{"compound": "ferroelectric orthorhombic hafnium(IV) oxide", "system": "La-H pair (La_Hf–Hᵢ), charge -1, spin 1/2, about C1 symmetry, nucleus: Hf with 7 O at 2.00 to 2.29 Å and 1 H at 2.21 Å, 2.21 Å from the atom with the most spin", "method": "DD-PBE0 on HSE06 geometries", "remark": "this charge is never the stable one; the electron may be partly the host's own; the isotropic part lacks core polarization", "isotropic hyperfine coupling constant of ¹⁷⁷Hf [MHz]": 7.67, "axial part (A∥ − A_iso)/2 of the ¹⁷⁷Hf hyperfine tensor [MHz]": 6.48}